| formula | symmetry | system | functional | remark | result |
|---|---|---|---|---|---|
| clean TiN (100) facet | - | trimethylindium adsorbed, 1.16 nm² of surface per supercell | rev-vdW-DF2//r²SCAN+rVV10 | not checked against measurements | molecular E_ads, negative for exothermic adsorption -1.13 eV |
| densified glassy SiO₂ | - | reaction Si-O + H2O → Si-OH + H-O of one molecule with one Si-O bond, single typical site: bond length 1.62 Å, Si under attack with 4 O neighbors, departing O with 2 Si neighbors and a bond angle of 137° | r²SCAN+rVV10 | this method missed its lab check on reaction energies; the glass is a bond-switching model; other bonds change too; the attacked bond doesn't fully break | Gibbs free energy of reaction at 25 °C with each gas at 1 bar 1.47 eV; Gibbs free energy of reaction at 400 °C with each gas at 1 bar 2.11 eV; Gibbs free energy of reaction at 900 °C with each gas at 1 bar 2.91 eV |
| rutile TiO₂ supercell (8 formula units) with 1 Al and 1 Sb substituting for Ti atoms | - | lowest-energy config. found, zero-stress cell, s.g. Cm, ideal-rutile axes a ≤ b, monodomain, const. strain, 0 K | DFT (PBEsol) | the same calculation in r2SCAN+rVV10 missed its lab check; functionals disagree on whether it's polar; the cell is polar, so this may be a frozen ferroelectric's response; undoped rutile TiO2 comes out much too soft | minimum principal static relative permittivity 107; principal static dielectric constant ε2 (ε1 ≤ ε2 ≤ ε3) 139; largest principal static dielectric constant 244 |
| amorphous Si4O5N2 | - | reaction Si-N + HF → Si-F + H-N of one molecule with one Si-N bond, at one 1.73 Å bond picked as typical, with the attacked Si bonded to 2 O and 2 N, and the leaving N to 3 Si at angles of 107° and 129° to the bond | r²SCAN on r²SCAN+rVV10 geometries | the same calculation in r2SCAN+rVV10 missed its lab check on reaction energies; a learned potential made the glass; the attacked bond doesn't fully break | energy of the product minus that of the free molecule plus the empty glass 0.43 eV |
| Al | Fm-3m | free-standing 3.91 nm thick (111) film, 17 atomic layers, 300 K, current along [1-21] | PBEsol on rescaled r²SCAN geometries | not checked against measurements | ballistic Landauer conductance per width 62.6 G₀/nm; Sharvin conductance per unit area 1.23 ×10¹⁵ S/m²; specific ballistic conductance (G/A) divided by its bulk value 0.820; conductivity ratio σ/σ_bulk assuming equal, constant relaxation times 0.675 |
| beta-Si₃N₄ | - | Ge_Si, charge -1, spin 1/2, about Cs symmetry, nucleus: N with 3 Si at 1.74 Å, 3.0 Å from the atom with the most spin | hybrid DFT (HSE06) | this charge is never the stable one | smallest-magnitude principal value of the ¹⁴N hyperfine tensor 3.36 MHz; principal component of A(¹⁴N) with the second-largest magnitude 3.39 MHz; principal ¹⁴N hyperfine coupling constant of largest magnitude 6.00 MHz; core-polarization contribution to the ¹⁴N isotropic hyperfine coupling constant -0.64 MHz |
| a-InGaZnO₄ (low density, 4.75 g/cc) | - | O atom (bonded to 1 In, 1 Ga and 1 Zn; 3.36 Å from the defect) at interstitial H (charge +1; as a hydroxyl; nearest metals Zn at 2.4 Å, In at 2.5 Å, Zn at 2.8 Å, Zn at 2.9 Å and Ga at 3.2 Å) | HSE06 on r²SCAN geometries | such values missed their lab check; a learned potential made the glass; includes a lasting rearrangement of the glass | C_Q (e²qQ/h) of ¹⁷O 4.98 MHz |
| ordered Mg₀.₅Cd₀.₅Ag | Fm3̄m | - | RPBE | not checked against measurements | (ħω_p)² 69.5 eV² |
| ZnO (space group P63mc) with 1.39% Sn occupancy of the Zn sites (5.9×10²⁰ Sn atoms per cm³) | - | periodic neutral impurities, r2SCAN lattice of the undoped host, spin-orbit coupling neglected | TASK on r²SCAN geometries | not checked against measurements | shift of the valence band maximum on doping, referenced to the host atomic cores -0.012 eV; fraction of spectral weight preserved at the valence band edge 98 %; Sn-projected weight of the valence-band edge 0.0 % |
| ordered Ga₀.₁₂₅Al₀.₈₇₅N | Cm | Si_Al, ordered alloy, 4b site with 4 N nearest neighbors at an average distance of 1.89 Å, chemical potentials set to those of the pure elements | rev-vdW-DF2 with HSE06 band edges | not checked against measurements | defect formation energy with EF halfway between the VBM and CBM 0.56 eV; energetically most favorable charge state, Fermi level halfway between VBM and CBM 1 e |
| abstraction Ga(C₂H₅)₃(g) + OH(g) → Ga(C₂H₄)(C₂H₅)₂(g) + H₂O(g) | - | - | r²SCAN-D4//ωB97X-D3(BJ) | the same calculation in ωB97M-V missed its lab check on activation energies; the saddle lies below the separated products | enthalpy of the doublet transition state relative to the separated reactants at 298 K -147.3 kJ/mol |
| otherwise clean GaN(10-10), with one In atom in the nearest like top site that isn't bonded to the site | - | reaction H* + H* → H2(g) (recombinative desorption) at two bonded surface atoms (Ga-H and N-H), slab model with a 1.32 nm² lateral cell | transition-state theory on RPBE//r²SCAN+rVV10 | r2SCAN+rVV10 missed its lab check on barriers | log10(k/s⁻¹) at 700 °C 1.7; log10(k/s⁻¹) at 900 °C 3.7; log10(k/s⁻¹) at 1100 °C 5.1 |
| amorphous multicomponent oxide with In, Ga and Zn cations in a mole ratio of 1:1:4 | - | O atom (neighbours Zn at 2.02 Å (which has 5 O), Zn at 2.04 Å (4 O), In at 2.11 Å (4 O), Zn at 2.19 Å (6 O); 2.56 Å from the defect) at interstitial H (charge -1; as H on metal; nearest metals Zn at 1.7 Å, In at 1.8 Å, Zn at 2.6 Å, Ga at 3.2 Å and Zn at 3.2 Å) | DFT (r2SCAN) | not checked against measurements; a learned potential made the glass; usually not the lowest form at this charge; without the cell's charged background, about 0.2 eV higher per unit of positive charge; with the core hole its sign may differ | O 1s binding energy shift in the initial-state approximation, relative to the O mean in the pristine film -0.74 eV; initial-state oxygen 1s core-electron binding energy minus that of the same atom without the defect -0.54 eV |
| Si–O bond cleavage in Si(OH)₃-OAl(OH)₂(H₂O) (aluminum silicate cluster model) by HF₂⁻ in aqueous solution | - | associative attack at 1 molar etchant, with 3 more water molecules included explicitly | LC-ωPBE-D3(BJ)/SMD//B3LYP-D4 | this method missed its lab check; includes the metal's uptake of water; the metal may hold too few waters; forms with a further bridge, which can be much lower, were left out | ΔGPC relative to isolated reactants (T = 25 °C) -7.7 kJ/mol |
| electron-attachment-induced cleavage of vapor-phase TaF₃Cl₂ into neutral TaF₃Cl and the atomic chlorine anion | - | - | CCSD(T)//ωB97X-D3(BJ) | not checked against measurements | thermochemical threshold at 0 K 0.63 eV |
| gaseous MgBr2⁺ | - | doublet, cation of: magnesium dibromide | ωB97X-D3(BJ) | - | harmonic vibrational frequency of mode 1 of 3 (ascending order) 126 cm-1; harmonic vibrational frequency of mode 2 of 3 (ascending order) 315 cm-1; harmonic vibrational frequency of mode 3 of 3 (ascending order) 408 cm-1 |
| H-terminated Si(001)-(2×1) except at the reaction site | - | reaction SiH3Cl(g) → SiH3* + Cl* (dissociative adsorption; SiH3 goes to the Ge atom and Cl to the Si atom) at neighbouring atoms of two dimers in one row (bare Si and bare Ge), slab model with a 2.36 nm² lateral cell | RPBE//r²SCAN+rVV10 | r2SCAN+rVV10 missed its lab check on barriers | transition-state energy relative to the adsorbed state 0.19 eV; energy of the transition state above the separated reactants 0.34 eV; ΔE‡_rev 2.15 eV; overall energy barrier (largest rise from any state to a later one) 0.34 eV |
| HfO₂:(Nb,N) in the polar Pca2₁ phase, 3.12% cation-site Nb and 1.56% anion-site N | - | cell and ions relaxed to zero stress, single Hf₃₁NbO₆₃N SQS cell, single-domain state, 1 along the long axis, 3 along P measured from the fluorite phase | DFT (r2SCAN) | not checked against measurements | elastic tensor component C44 97 GPa; elastic tensor component C55 92 GPa; elastic tensor component C66 135 GPa |
| Rh | - | Zn_Rh-V_Rh pair, at the lowest point of the migration energy curve | DFT (PBEsol) | a rival form or path lies close; this method missed its lab check | Ω_rel -4.6 Å^3 |
| the gas-phase dissociative ionization e⁻ + SiH3(OiPr) → SiH2(OiPr) + H⁺ + 2 e⁻ | - | - | B2GP-PLYP-D3(BJ)//ωB97X-D3(BJ) | not checked against measurements | thermochemical threshold at 0 K 17.40 eV |
| the asymmetric 45.0° grain boundary (4 -4 1)/(-1 -14 10) (Σ99) in L12 Al3Sc | - | - | DFT (r2SCAN) | not checked against measurements | γGB 1.23 J/m² |
| thiophene adsorbed on bare NiAl(110) | - | coverage 1.08 per nm², intact | r²SCAN+rVV10 | - | Bader charge on the adsorbate (net, positive for electron loss) -1.38 e; adsorbate-induced work function change -0.79 eV |
| tetragonal (P42/nmc) ZrO2 with Te on 12.5% of the cation sites | - | stress-free, one quasi-random Zr28Te4O64 cell | r²SCAN+rVV10 | - | mean net Bader charge of Te 2.47 e; mean net Bader charge of Zr 2.69 e; mean net Bader charge of O -1.33 e |
| Σ25 (534)/[112̄] symmetric tilt boundary in a bcc W bicrystal | - | - | DFT (r2SCAN) | not checked against measurements | work of separation relative to the crystal's relaxed free surfaces 5.29 J/m²; bulk W_sep on the GB planes 7.85 J/m² |
| ferroelectric LiTaO3 | R3c | interstitial Ru | DFT (r2SCAN) | the spin is unsure; a lower state may be missing | unpaired electron count at charge 0 0.0; local magnetic moment on the Ru atom in charge state +6, within its PAW sphere 1.44 μ_B; local magnetic moment on the Ru atom in charge state +5, within its PAW sphere 2.00 μ_B; local magnetic moment on the Ru atom in charge state +4, within its PAW sphere 1.52 μ_B; local magnetic moment on the Ru atom in charge state +3, within its PAW sphere 0.82 μ_B |
| the aqueous cleavage of the Si-O bond of Si(OSiH3)3-OSiH3 (a cluster model of SiO2) by water | - | 3 further explicit waters, in pure water, associative path | B3LYP-D4/C-PCM | this method missed its lab check | free energy difference at 25 °C between the two points that fix the ωB97M-V barrier (upper minus lower) 95.9 kJ/mol |
| pristine Pt(111) | - | tetrakis(tert-butoxo)hafnium adsorbed, 1.67 nm² of surface per supercell | r²SCAN+rVV10 | its electronic state is in doubt | molecular E_ads, negative for exothermic adsorption -2.79 eV |
| fluorinated α-Al₂O₃(0001) with 15.3×10¹⁴ F/cm² | - | reaction Al(acnac)* + 2 F* → Al vacancy + AlF2(acnac)(g) (acnac = 4-iminopent-2-en-2-olate) at a top Al atom (originally bonded to 3 O and 3 F), periodic surface cell, 1.37 nm² in area | r²SCAN+rVV10 | not checked against measurements | etch product desorption energy 2.16 eV |
| V_O in a-In-Ga-Zn-O (In:Ga:Zn = 10:1:1) | - | average over samples | HISS | a learned potential made the glass; not checked against measurements | percolation threshold energy for long-range hopping above the most stable site, charge state +2 1.41 eV |
| the reaction CH3NH2* → CH2NH2* + H* on Si-terminated hexagonal MoSi2(10-11) | - | - | harmonic transition-state theory on optB88-vdW//rev-vdW-DF2 | the same calculation in rev-vdW-DF2 missed its lab check on barriers | decadic logarithm of the forward rate coefficient in s⁻¹ at 200 °C -3.1; decadic logarithm of the forward rate coefficient in s⁻¹ at 300 °C -0.4; decadic logarithm of the forward rate coefficient in s⁻¹ at 400 °C 1.5; log10 of the reactive sticking probability at 300 °C -7.1 |
| Al7BN8 | Cm | Mo on B's site, an ordered alloy | DD-RSH-CAM | the carriers may be the host's own; a charge may not be stable | minimum stable charge state -3 e |
| SiHF⁺ formation from gas-phase SiHFI (e⁻ + SiHFI → SiHF⁺ + I + 2e⁻) | - | - | B2GP-PLYP-D3(BJ)//ωB97X-D3(BJ) | not checked against measurements | thermochemical threshold at 0 K 11.28 eV |